* InAg<sub>5</sub>Eu in Pnma, #62: r²SCAN electrons per atom (filled shells, In 5s) 1.3, band centre from the Fermi level (filled shells, In 5s) -5.74 eV, electrons per atom (filled shells, In 5p) 2.6, band centre from the Fermi level (filled shells, In 5p) -2.47 eV
* K3MgIr2O9 in P63/mmc: r²SCAN electrons per atom (filled shells, K 3p) 6.0, band centre from the Fermi level (filled shells, K 3p) -12.06 eV, electrons per atom (filled shells, Ir 5d) 6.0, band centre from the Fermi level (filled shells, Ir 5d) -5.42 eV, electrons per atom (filled shells, O 2p) 4.9, band centre from the Fermi level (filled shells, O 2p) -3.17 eV
* K2NaMoF6 in Fm-3m: r2SCAN+U shifted to the HSE06 gap onset of direct absorption at 10 per μm 8.34 eV, direct absorption at 589 nm 0.00 per μm, efficiency of an ideal solar cell 0.5 μm thick by direct absorption 0.0 %
* CaNiMoO<sub>9</sub>P<sub>2</sub> in Pnma, #62: r2SCAN+U nearest neighbours (P–O) 1.52 Å, nearest neighbours (Mo–O) 1.84 Å, nearest neighbours (Ni–O) 2.05 Å, nearest neighbours (Ca–O) 2.34 Å